Calculations on holes in Cs3(B12H12)Br (space group R-3m, No. 166) with r2SCAN + spin-orbit coupling yield a Seebeck coefficient α for a doping density of 1e+18/cm³ at 600 K of 764 uV/K, a Seebeck coefficient α for a doping density of 1e+19/cm³ at 600 K of 565 uV/K, a Seebeck coefficient α for a doping density of 1e+20/cm³ at 600 K of 367 uV/K and a Seebeck coefficient α for a doping density of 1e+21/cm³ at 600 K of 166 uV/K. Calculations on conduction-band electrons in Ba3Mg2Sb4 (space group C2/m, No. 12) with HSE06 + spin-orbit coupling yield a Seebeck coefficient α for a doping density of 1e+18/cm³ at 600 K of -19 uV/K, a Seebeck coefficient α for a doping density of 1e+19/cm³ at 600 K of -28 uV/K and a Seebeck coefficient α for a doping density of 1e+20/cm³ at 600 K of -83 uV/K. With r2SCAN + spin-orbit coupling, we obtain for holes in AgAlTeSe (space group I2_12_12_1, No. 24) a Seebeck coefficient α for a doping density of 1e+18/cm³ at 600 K of 662 uV/K, a Seebeck coefficient α for a doping density of 1e+19/cm³ at 600 K of 466 uV/K, a Seebeck coefficient α for a doping density of 1e+20/cm³ at 600 K of 283 uV/K and a Seebeck coefficient α for a doping density of 1e+21/cm³ at 600 K of 133 uV/K. With HSE06 + spin-orbit coupling, we obtain for electrons in La4N2Te2Se (space group C2/m) a Seebeck coefficient α for a doping density of 1e+18/cm³ at 600 K of -635 uV/K, a Seebeck coefficient α for a doping density of 1e+19/cm³ at 600 K of -436 uV/K, a Seebeck coefficient α for a doping density of 1e+20/cm³ at 600 K of -240 uV/K and a Seebeck coefficient α for a doping density of 1e+21/cm³ at 600 K of -58 uV/K. With HSE06 + spin-orbit coupling, we obtain for holes in CaTe2O5 (space group P2_1/c, No. 14) a Seebeck coefficient α for a doping density of 1e+18/cm³ at 600 K of 745 uV/K, a Seebeck coefficient α for a doping density of 1e+19/cm³ at 600 K of 546 uV/K, a Seebeck coefficient α for a doping density of 1e+20/cm³ at 600 K of 349 uV/K and a Seebeck coefficient α for a doping density of 1e+21/cm³ at 600 K of 156 uV/K. Calculations on holes in RbCu2Br3 (space group Cmcm, No. 63) with r2SCAN + spin-orbit coupling (remark: The holes are so heavy that they may hop rather than move in bands, which the calculation assumes) yield a Seebeck coefficient α for a doping density of 1e+18/cm³ at 600 K of 833 uV/K, a Seebeck coefficient α for a doping density of 1e+19/cm³ at 600 K of 634 uV/K, a Seebeck coefficient α for a doping density of 1e+20/cm³ at 600 K of 436 uV/K and a Seebeck coefficient α for a doping density of 1e+21/cm³ at 600 K of 239 uV/K. Calculations on electrons in CuAl3Se5 (space group P1) with r2SCAN + spin-orbit coupling yield a Seebeck coefficient α for a doping density of 1e+18/cm³ at 600 K of -462 uV/K, a Seebeck coefficient α for a doping density of 1e+19/cm³ at 600 K of -282 uV/K, a Seebeck coefficient α for a doping density of 1e+20/cm³ at 600 K of -162 uV/K and a Seebeck coefficient α for a doping density of 1e+21/cm³ at 600 K of -55 uV/K. Calculations on holes in Hf2RuPdSb2 (space group I-42d) with HSE06 + spin-orbit coupling yield a Seebeck coefficient α for a doping density of 1e+18/cm³ at 600 K of 642 uV/K, a Seebeck coefficient α for a doping density of 1e+19/cm³ at 600 K of 444 uV/K, a Seebeck coefficient α for a doping density of 1e+20/cm³ at 600 K of 252 uV/K and a Seebeck coefficient α for a doping density of 1e+21/cm³ at 600 K of 103 uV/K. With HSE06 + spin-orbit coupling, we obtain for electrons in Mg3HfTi2N6 (space group C2/m) a Seebeck coefficient α for a doping density of 1e+18/cm³ at 600 K of -602 uV/K, a Seebeck coefficient α for a doping density of 1e+19/cm³ at 600 K of -404 uV/K, a Seebeck coefficient α for a doping density of 1e+20/cm³ at 600 K of -215 uV/K and a Seebeck coefficient α for a doping density of 1e+21/cm³ at 600 K of -71 uV/K. With HSE06 + spin-orbit coupling, we obtain for conduction-band electrons in SrTeO4 (space group Pbcn, No. 60) a Seebeck coefficient α for a doping density of 1e+18/cm³ at 600 K of -507 uV/K, a Seebeck coefficient α for a doping density of 1e+19/cm³ at 600 K of -311 uV/K and a Seebeck coefficient α for a doping density of 1e+20/cm³ at 600 K of -135 uV/K. With HSE06 + spin-orbit coupling, we obtain for conduction-band electrons in BaGa2O4 (space group Ama2, No. 40) a Seebeck coefficient α for a doping density of 1e+18/cm³ at 600 K of -462 uV/K, a Seebeck coefficient α for a doping density of 1e+19/cm³ at 600 K of -268 uV/K and a Seebeck coefficient α for a doping density of 1e+20/cm³ at 600 K of -102 uV/K. With HSE06 + spin-orbit coupling, we obtain for electrons in PbZr3O8 (space group I-42m) a Seebeck coefficient α for a doping density of 1e+18/cm³ at 600 K of -572 uV/K, a Seebeck coefficient α for a doping density of 1e+19/cm³ at 600 K of -375 uV/K, a Seebeck coefficient α for a doping density of 1e+20/cm³ at 600 K of -190 uV/K and a Seebeck coefficient α for a doping density of 1e+21/cm³ at 600 K of -71 uV/K. Calculations on conduction-band electrons in Nd2O2(CN2) (space group P-3m1, No. 164) with hybrid DFT (HSE06) yield a Seebeck coefficient α for a doping density of 1e+18/cm³ at 600 K of -649 uV/K, a Seebeck coefficient α for a doping density of 1e+19/cm³ at 600 K of -453 uV/K, a Seebeck coefficient α for a doping density of 1e+20/cm³ at 600 K of -270 uV/K and a Seebeck coefficient α for a doping density of 1e+21/cm³ at 600 K of -119 uV/K. With HSE06 + spin-orbit coupling, we obtain for conduction-band electrons in TiP-type HfAs a Seebeck coefficient α for a doping density of 1e+18/cm³ at 600 K of -28 uV/K, a Seebeck coefficient α for a doping density of 1e+19/cm³ at 600 K of -28 uV/K, a Seebeck coefficient α for a doping density of 1e+20/cm³ at 600 K of -30 uV/K and a Seebeck coefficient α for a doping density of 1e+21/cm³ at 600 K of -35 uV/K. Calculations on conduction-band electrons in LiGaS2 (space group Pna2_1, No. 33) with HSE06 + spin-orbit coupling yield a Seebeck coefficient α for a doping density of 1e+18/cm³ at 600 K of -503 uV/K, a Seebeck coefficient α for a doping density of 1e+19/cm³ at 600 K of -314 uV/K, a Seebeck coefficient α for a doping density of 1e+20/cm³ at 600 K of -181 uV/K and a Seebeck coefficient α for a doping density of 1e+21/cm³ at 600 K of -111 uV/K. Calculations on conduction-band electrons in BaSrMgWO6 (space group F-43m, No. 216) with HSE06 + spin-orbit coupling yield a Seebeck coefficient α for a doping density of 1e+18/cm³ at 600 K of -752 uV/K, a Seebeck coefficient α for a doping density of 1e+19/cm³ at 600 K of -554 uV/K, a Seebeck coefficient α for a doping density of 1e+20/cm³ at 600 K of -357 uV/K and a Seebeck coefficient α for a doping density of 1e+21/cm³ at 600 K of -170 uV/K. With HSE06 + spin-orbit coupling, we obtain for holes in MgAlO(PO4) (space group P2_1/c, No. 14) (remark: The holes are so heavy that they may hop rather than move in bands, which the calculation assumes) a Seebeck coefficient α for a doping density of 1e+18/cm³ at 600 K of 794 uV/K, a Seebeck coefficient α for a doping density of 1e+19/cm³ at 600 K of 596 uV/K, a Seebeck coefficient α for a doping density of 1e+20/cm³ at 600 K of 398 uV/K and a Seebeck coefficient α for a doping density of 1e+21/cm³ at 600 K of 201 uV/K. Calculations on holes in Cu2ZrSe2S (space group C2/m, No. 12) with r2SCAN + spin-orbit coupling (remark: The undoped crystal's own electrons and holes change the coefficient by 10 μV/K or more up to 10¹⁸ per cm³ at 600 K and up to 10¹⁹ at 900 K, and the second set's often at heavier doping and lower temperature too. Those values, of which some even have their sign reversed, hang on the gap, and on giving electrons and holes the same relaxation time. r2SCAN usually makes a gap too narrow. HSE06 gives these bands a gap of 1.15 eV) yield a Seebeck coefficient α for a doping density of 1e+18/cm³ at 600 K of 542 uV/K, a Seebeck coefficient α for a doping density of 1e+19/cm³ at 600 K of 436 uV/K, a Seebeck coefficient α for a doping density of 1e+20/cm³ at 600 K of 254 uV/K and a Seebeck coefficient α for a doping density of 1e+21/cm³ at 600 K of 119 uV/K. With HSE06 + spin-orbit coupling, we obtain for holes in Ba2ZnZrS5 (space group Cmc2_1, No. 36) a Seebeck coefficient α for a doping density of 1e+18/cm³ at 600 K of 672 uV/K, a Seebeck coefficient α for a doping density of 1e+19/cm³ at 600 K of 474 uV/K, a Seebeck coefficient α for a doping density of 1e+20/cm³ at 600 K of 280 uV/K and a Seebeck coefficient α for a doping density of 1e+21/cm³ at 600 K of 114 uV/K. With HSE06 + spin-orbit coupling, we obtain for conduction-band electrons in CaCuAsO4 (space group Imma, No. 74) a Seebeck coefficient α for a doping density of 1e+18/cm³ at 600 K of -536 uV/K, a Seebeck coefficient α for a doping density of 1e+19/cm³ at 600 K of -340 uV/K, a Seebeck coefficient α for a doping density of 1e+20/cm³ at 600 K of -157 uV/K and a Seebeck coefficient α for a doping density of 1e+21/cm³ at 600 K of -44 uV/K. With HSE06 + spin-orbit coupling, we obtain for holes in KScO2 (space group R-3m, No. 166) a Seebeck coefficient α for a doping density of 1e+18/cm³ at 600 K of 787 uV/K, a Seebeck coefficient α for a doping density of 1e+19/cm³ at 600 K of 589 uV/K, a Seebeck coefficient α for a doping density of 1e+20/cm³ at 600 K of 393 uV/K and a Seebeck coefficient α for a doping density of 1e+21/cm³ at 600 K of 212 uV/K. Calculations on conduction-band electrons in CsAu(NH3) (space group C2/c, No. 15) with r2SCAN + spin-orbit coupling (remark: The undoped crystal's own electrons and holes change the coefficient by 10 μV/K or more up to 10¹⁸ per cm³ at 900 K, and the second set's often at heavier doping and lower temperature too. Those values hang on the gap, and on giving electrons and holes the same relaxation time. r2SCAN usually makes a gap too narrow. HSE06 gives these bands a gap of 1.08 eV) yield a Seebeck coefficient α for a doping density of 1e+18/cm³ at 600 K of -625 uV/K, a Seebeck coefficient α for a doping density of 1e+19/cm³ at 600 K of -428 uV/K, a Seebeck coefficient α for a doping density of 1e+20/cm³ at 600 K of -235 uV/K and a Seebeck coefficient α for a doping density of 1e+21/cm³ at 600 K of -72 uV/K. Calculations on holes in C8H4N4O2Pb (space group C222_1, No. 20) with HSE06 + spin-orbit coupling (remark: The holes are so heavy that they may hop rather than move in bands, which the calculation assumes) yield a Seebeck coefficient α for a doping density of 1e+18/cm³ at 600 K of 773 uV/K, a Seebeck coefficient α for a doping density of 1e+19/cm³ at 600 K of 574 uV/K, a Seebeck coefficient α for a doping density of 1e+20/cm³ at 600 K of 376 uV/K and a Seebeck coefficient α for a doping density of 1e+21/cm³ at 600 K of 178 uV/K. With HSE06 + spin-orbit coupling, we obtain for holes in orthorhombic AgNO3 a Seebeck coefficient α for a doping density of 1e+18/cm³ at 600 K of 700 uV/K, a Seebeck coefficient α for a doping density of 1e+19/cm³ at 600 K of 502 uV/K, a Seebeck coefficient α for a doping density of 1e+20/cm³ at 600 K of 305 uV/K and a Seebeck coefficient α for a doping density of 1e+21/cm³ at 600 K of 122 uV/K. Calculations on holes in dolomite-type SrSn(BO3)2 (space group R-3, No. 148) with HSE06 + spin-orbit coupling yield a Seebeck coefficient α for a doping density of 1e+18/cm³ at 600 K of 828 uV/K, a Seebeck coefficient α for a doping density of 1e+19/cm³ at 600 K of 629 uV/K, a Seebeck coefficient α for a doping density of 1e+20/cm³ at 600 K of 431 uV/K and a Seebeck coefficient α for a doping density of 1e+21/cm³ at 600 K of 236 uV/K. With r2SCAN + spin-orbit coupling, we obtain for holes in Ge2OF2 (space group C2/m, No. 12) a Seebeck coefficient α for a doping density of 1e+18/cm³ at 600 K of 722 uV/K, a Seebeck coefficient α for a doping density of 1e+19/cm³ at 600 K of 524 uV/K, a Seebeck coefficient α for a doping density of 1e+20/cm³ at 600 K of 327 uV/K and a Seebeck coefficient α for a doping density of 1e+21/cm³ at 600 K of 143 uV/K. With HSE06 + spin-orbit coupling, we obtain for holes in CuSbS3 (space group R-3) a Seebeck coefficient α for a doping density of 1e+18/cm³ at 600 K of 713 uV/K, a Seebeck coefficient α for a doping density of 1e+19/cm³ at 600 K of 515 uV/K, a Seebeck coefficient α for a doping density of 1e+20/cm³ at 600 K of 318 uV/K and a Seebeck coefficient α for a doping density of 1e+21/cm³ at 600 K of 125 uV/K. With r2SCAN + spin-orbit coupling, we obtain for holes in LaB2O4Cl (space group P-1, No. 2) a Seebeck coefficient α for a doping density of 1e+18/cm³ at 600 K of 736 uV/K, a Seebeck coefficient α for a doping density of 1e+19/cm³ at 600 K of 538 uV/K, a Seebeck coefficient α for a doping density of 1e+20/cm³ at 600 K of 339 uV/K and a Seebeck coefficient α for a doping density of 1e+21/cm³ at 600 K of 140 uV/K. Calculations on conduction-band electrons in 6H-SiC (space group P6_3mc, No. 186) with HSE06 + spin-orbit coupling yield a Seebeck coefficient α for a doping density of 1e+18/cm³ at 600 K of -631 uV/K, a Seebeck coefficient α for a doping density of 1e+19/cm³ at 600 K of -433 uV/K, a Seebeck coefficient α for a doping density of 1e+20/cm³ at 600 K of -238 uV/K and a Seebeck coefficient α for a doping density of 1e+21/cm³ at 600 K of -77 uV/K. With r2SCAN + spin-orbit coupling, we obtain for holes in CaLaAl3O7 (space group P21) (remark: The holes are so heavy that they may hop rather than move in bands, which the calculation assumes) a Seebeck coefficient α for a doping density of 1e+18/cm³ at 600 K of 793 uV/K, a Seebeck coefficient α for a doping density of 1e+19/cm³ at 600 K of 594 uV/K, a Seebeck coefficient α for a doping density of 1e+20/cm³ at 600 K of 396 uV/K and a Seebeck coefficient α for a doping density of 1e+21/cm³ at 600 K of 202 uV/K. Calculations on conduction-band electrons in ordered BeTe0.5Se0.5 (space group I-42d, No. 122) with HSE06 + spin-orbit coupling yield a Seebeck coefficient α for a doping density of 1e+18/cm³ at 600 K of -562 uV/K, a Seebeck coefficient α for a doping density of 1e+19/cm³ at 600 K of -365 uV/K, a Seebeck coefficient α for a doping density of 1e+20/cm³ at 600 K of -179 uV/K and a Seebeck coefficient α for a doping density of 1e+21/cm³ at 600 K of -54 uV/K. With HSE06 + spin-orbit coupling, we obtain for conduction-band electrons in HgP2 (space group R3m, No. 160) a Seebeck coefficient α for a doping density of 1e+18/cm³ at 600 K of -520 uV/K, a Seebeck coefficient α for a doping density of 1e+19/cm³ at 600 K of -351 uV/K and a Seebeck coefficient α for a doping density of 1e+21/cm³ at 600 K of -62 uV/K.